Computed values

Within GFN1-xTB (tight binding), SnSi3 in P3m1 (remark: without LO-TO splitting) is found to have a highest-frequency Γ mode without LO–TO splitting of 449 cm^-1.